Simulation summary

Calculations on Be on B's site next to a vacancy of N in BN (F-43m) (charge -1, spin 1/2, about Cs symmetry, nucleus: N with 4 B at 1.54 to 1.57 Å, 4.08 Å from the atom with the most spin, mean of 2 alike) with r2SCAN on HSE06 geometries yield a quadrupole coupling eQVzz/h of ¹⁴N of 0.24 MHz and a net spin on the atom (in its Voronoi cell) of 0.021 electrons.
Calculations on aluminum-site chromium (CrAl) in AlN (charge 0, spin 3/2, about Cs symmetry, nucleus: N with 3 Al at 1.89 Å and 1 Cr at 1.97 Å, 1.97 Å from the atom with the most spin) with r2SCAN on HSE06 geometries yield a quadrupole coupling eQVzz/h of ¹⁴N of 0.76 MHz and a net spin on the atom (in its Voronoi cell) of 0.022 electrons.
With r2SCAN on HSE06 geometries, we obtain for Ca on Ga's site next to P on N's site in wurtzite GaN (P63mc) (charge 0, spin 1/2, about C3v symmetry, nucleus: N with 3 Ga at 1.88 to 1.91 Å and 1 Ca at 2.18 Å, 3.56 Å from the atom with the most spin, mean of 3 alike) a quadrupole coupling eQVzz/h of ¹⁴N of -2.94 MHz and a net spin on the atom (in its Voronoi cell) of 0.020 electrons.